{"compound": "RbCo2As2", "space_group": "I4/mmm", "method": "r²SCAN", "resistivity at 300 K of a square wire 8 nm wide in r2SCAN [μΩ cm]": 30.2}
{"compound": "SmNiC2", "space_group": "Amm2", "method": "r²SCAN", "density [g/cm³]": 7.59, "energy above competing phases [meV/atom]": -71, "states at Fermi level [per eV per atom]": 0.34}
{"compound": "MnGeN2", "space_group": "I-42d", "method": "HSE06", "calculated least direct gap [eV]": 3.15}
{"compound": "Cs7Ag4", "space_group": "P3", "system": "(2-1-14)-oriented surface", "method": "r²SCAN", "remark": "perhaps lowered by a distortion", "surface energy [J/m2]": 0.13}
{"compound": "RuIrBe2GaGe", "space_group": "P4mm", "method": "r²SCAN", "volume [Å³/atom]": 12.1}
{"compound": "Ba6Y2CoTa3O18", "space_group": "R-3", "method": "the Bethe-Salpeter equation (on r²SCAN's bands)", "binding energy of the lowest singlet exciton by the Bethe-Salpeter equation [eV]": 2.490, "height of the first bright exciton above the lowest singlet [meV]": 2441, "separation of the lowest singlet from the first that isn't dark [meV]": 2006, "total oscillator strength of the first bright exciton [per nm³]": 0.19, "best-polarised oscillator strength of the first bright exciton [per nm³]": 0.6, "height of the lowest singlet exciton above the lowest triplet [meV]": 672.0}
{"compound": "KPOF5", "space_group": "P-1", "method": "HSE06", "calculated least direct gap [eV]": 6.73}
{"compound": "Cu12ZnAl2GeS16", "space_group": "I-42m", "method": "r²SCAN", "bulk modulus [GPa]": 87}